DFT results

RPBE molecular dynamics run on β-Si3N4(0001) slab with 6.0 Si–H groups and 6.0 NH groups per nm², one impact of a neutral 25 eV Ar atom, incident along the normal, on a line that passes 0.10 Å from H 0.6 Å above the top and 0.53 Å from N 0.2 Å below the top, slab at 0 K (remark: not checked against measurements; one trajectory, not a mean) finished: greatest depth of the Ar (below the host's highest atom, negative above it) = 0.07 Å, greatest recoil energy of any of the slab's atoms = 5.34 eV